DFT results

Q: What does r²SCAN give for SnCu<sub>5</sub> in C2/m?
A: The formation energy is 0.05 eV per atom.